Computed values

With PET-OMAD-S (machine-learned potential), we obtain for rhombohedral KCd4P3 [R-3m] (+3% (0001) biaxial strain, out-of-plane dimension fixed) a lowest ω_opt(Γ) (< 0 if imaginary) of 32.43 cm^-1.

Calculations on Al2InGaO6 [R3] with MACE-MPA-0 (machine-learned potential) yield a lowest ω_opt(Γ) (< 0 if imaginary) of 159.8 cm^-1.

With SevenNet-0 (machine-learned potential), we obtain for monoclinic Ag3Au3Sn2 [Pm] a lowest ω_opt(Γ) (< 0 if imaginary) of 22.17 cm^-1.

Calculations on D03 Fe3Ga (cell parameters taken from Fe3Si) with DFT-r2SCAN yield a lowest ω_opt(Γ) (< 0 if imaginary) of 221.6 cm^-1.

Calculations on a 2D slab of GeSSe (+1.5% equibiaxial in-plane strain) with DFT-PBE yield a lowest ω_opt(Γ) (< 0 if imaginary) of 127.5 cm^-1.

With DFT-PBE, we obtain for hexagonal WN [P-6m2] (+3% (0001) biaxial strain, out-of-plane dimension fixed) a lowest ω_opt(Γ) (< 0 if imaginary) of 370.5 cm^-1.

With GFN1-xTB (tight binding), we obtain for hexagonal BAs [P6_3/mmc] a lowest ω_opt(Γ) (< 0 if imaginary) of -205.3 cm^-1.

In experiments on unstrained GaN (P63mc), the electronic permittivity is 5.5 and the refractive index is 2.33. Calculations on wurtzite GaN [P63mc] (+1% biaxial strain in the (0001) plane) with DFT-PBEsol yield a lowest ω_opt(Γ) (< 0 if imaginary) of 139.6 cm^-1, a direction-averaged optical dielectric constant of 5.923 and a directionally averaged long-wavelength refractive index of 2.434.